DFT results

Q: What does rev-vdW-DF2 give for the reaction CH2CHCH* + O* → CHCHCH* + OH* on Rh(211) (remark: this method missed its lab check)?
A: The activation barrier from the separately adsorbed reactants is 1.12 eV.